Computed values

PtIrBaO$_6$ (space group P312) by MACE-MPA-0 (machine-learned potential) → shear modulus (VRH average) 29.21 GPa, E$_{VRH}$ 78.92 GPa, elastic modulus C$_{11}$ 147.9 GPa, elastic modulus C$_{12}$ 84.97 GPa, elastic modulus C$_{13}$ 57.71 GPa, elastic modulus C$_{33}$ 113.7 GPa
CuGeP2 (space group I-42d) by SevenNet-l3i5 (machine-learned potential) → shear modulus (VRH average) 24.85 GPa, E$_{VRH}$ 68.37 GPa, elastic modulus C$_{11}$ 109.0 GPa, elastic modulus C$_{12}$ 86.23 GPa, elastic modulus C$_{13}$ 79.55 GPa, elastic modulus C$_{33}$ 114.9 GPa
Ir$_6$AgPt (space group P4/mmm) by SevenNet-0 (machine-learned potential) → shear modulus (VRH average) 69.91 GPa, E$_{VRH}$ 195.2 GPa, elastic modulus C$_{11}$ 371.2 GPa, elastic modulus C$_{12}$ 288.1 GPa, elastic modulus C$_{13}$ 283.8 GPa, elastic modulus C$_{33}$ 363.4 GPa
AlAu$_3$Mn$_2$ (space group P4mm) by PET-OMat-S (machine-learned potential) → shear modulus (VRH average) 20.84 GPa, E$_{VRH}$ 58.69 GPa, elastic modulus C$_{11}$ 107.7 GPa, elastic modulus C$_{12}$ 106.1 GPa, elastic modulus C$_{13}$ 89.76 GPa, elastic modulus C$_{33}$ 194.7 GPa
KB$_3$S$_5$ (space group P1) by PET-OMat-S (machine-learned potential) → shear modulus (VRH average) 11.37 GPa, E$_{VRH}$ 28.99 GPa, polycrystalline Poisson's ratio ν (Hill average) 0.275, longitudinal sound velocity v$_l$ (polycrystalline) 4.335 km/s, transverse elastic wave velocity in the polycrystal 2.415 km/s, Debye characteristic temperature from elastic data 286.0 K
Ag$_5$Cr (space group C2/m) by SevenNet-0 (machine-learned potential) → shear modulus (VRH average) 19.28 GPa, E$_{VRH}$ 53.95 GPa, highest Γ-point phonon frequency of the simulation cell 179.0 1/cm, polycrystalline Poisson's ratio ν (Hill average) 0.400, longitudinal sound velocity v$_l$ (polycrystalline) 3.547 km/s, transverse elastic wave velocity in the polycrystal 1.451 km/s
C$_{30}$H$_{12}$S$_4$ (space group P$\bar{1}$) by rVV10 → shear modulus (VRH average) 2.82 GPa, E$_{VRH}$ 7.82 GPa, polycrystalline Poisson's ratio ν (Hill average) 0.387
SnCuPd (space group P4/nmm) by MACE-MPA-0 (machine-learned potential) → shear modulus (VRH average) 17.52 GPa, E$_{VRH}$ 49.60 GPa, elastic modulus C$_{11}$ 117.0 GPa, elastic modulus C$_{12}$ 96.18 GPa, elastic modulus C$_{13}$ 81.46 GPa, elastic modulus C$_{33}$ 126.0 GPa
Pd$_3$Co$_5$ (space group Pmm2) by EAM (force field) → shear modulus (VRH average) 54.74 GPa, E$_{VRH}$ 149.1 GPa, polycrystalline Poisson's ratio ν (Hill average) 0.361, longitudinal sound velocity v$_l$ (polycrystalline) 5.018 km/s, transverse elastic wave velocity in the polycrystal 2.337 km/s, Debye characteristic temperature from elastic data 335.7 K
Ni$_2$CoMgB (space group P4/mmm) by LDA → shear modulus (VRH average) 90.45 GPa, E$_{VRH}$ 234.1 GPa, elastic modulus C$_{11}$ 404.5 GPa, elastic modulus C$_{12}$ 73.33 GPa, elastic modulus C$_{13}$ 81.29 GPa, elastic modulus C$_{33}$ 426.8 GPa
Cu$_3$AsSe$_4$ (space group Pc) by PET-MAD-S 1.6 (machine-learned potential) → shear modulus (VRH average) 13.74 GPa, E$_{VRH}$ 37.22 GPa, highest Γ-point phonon frequency of the simulation cell 226.5 1/cm, configurational energy (I$\bar{4}$2m ordering taken as zero) 51.31 meV per atom, polycrystalline Poisson's ratio ν (Hill average) 0.355, longitudinal sound velocity v$_l$ (polycrystalline) 3.288 km/s [measured: Cu3AsSe4 (I-42m): shear modulus = 25.2 GPa (298 K, ultrasound), Young's modulus = 70 GPa (298 K), longitudinal speed of sound = 3.5 km/s (298 K, ultrasound)]
WNbTi2C3 (space group Cm, monoclinic) by PET-OMat-S (machine-learned potential) → shear modulus (VRH average) 126.3 GPa, E$_{VRH}$ 319.7 GPa, polycrystalline Poisson's ratio ν (Hill average) 0.266, longitudinal sound velocity v$_l$ (polycrystalline) 6.935 km/s, transverse elastic wave velocity in the polycrystal 3.917 km/s, Debye characteristic temperature from elastic data 570.2 K
GaCoV$_2$ (space group Immm) by MACE-MPA-0 (machine-learned potential) (remark: doubtful: it relaxed to a cell whose proportions differ from the given one's by over 8%) → shear modulus (VRH average) 70.74 GPa, E$_{VRH}$ 186.6 GPa, polycrystalline Poisson's ratio ν (Hill average) 0.319, longitudinal sound velocity v$_l$ (polycrystalline) 5.947 km/s, transverse elastic wave velocity in the polycrystal 3.066 km/s, Debye characteristic temperature from elastic data 437.9 K
MnFe2Ni5 (space group Cmmm) by PET-OMat-S (machine-learned potential) → shear modulus (VRH average) 81.26 GPa, E$_{VRH}$ 208.5 GPa, polycrystalline Poisson's ratio ν (Hill average) 0.283, longitudinal sound velocity v$_l$ (polycrystalline) 5.629 km/s, transverse elastic wave velocity in the polycrystal 3.096 km/s, Debye characteristic temperature from elastic data 458.3 K
Bi3InS2Te4 (space group R3m) by PET-OMat-S+D3(BJ) (machine-learned potential) → shear modulus (VRH average) 18.35 GPa, E$_{VRH}$ 48.06 GPa, elastic modulus C$_{11}$ 76.08 GPa, elastic modulus C$_{12}$ 34.47 GPa, elastic modulus C$_{13}$ 29.00 GPa, elastic modulus C$_{33}$ 51.26 GPa
LaHI$_2$ (space group R3m) by MACE-MPA-0+D3(BJ) (machine-learned potential) → shear modulus (VRH average) 10.88 GPa, E$_{VRH}$ 27.35 GPa, elastic modulus C$_{11}$ 63.49 GPa, elastic modulus C$_{12}$ 18.08 GPa, elastic modulus C$_{13}$ 3.28 GPa, elastic modulus C$_{33}$ 21.36 GPa